When C₁₂H₁₁NO₂S₂ in P1̄ is calculated with r2SCAN+rVV10, the 2p-projected electron count per C site in the occupied bands is 2.7, the occupied C 2p band centre relative to the VBM is -5.59 eV, the 1s-projected electron count per H site in the occupied bands is 0.7, the occupied H 1s band centre relative to the VBM is -6.12 eV, the 2p-projected electron count per O site in the occupied bands is 4.3 and the occupied O 2p band centre relative to the VBM is -5.60 eV. We ran r²SCAN on HfNbAl in Imma and found that its reflectivity for light of wavelength 450 nm is 56 %, its reflectivity for light of wavelength 550 nm is 57 %, its reflectivity for light of wavelength 633 nm is 58 % and its reflectivity for light of wavelength 650 nm is 58 %.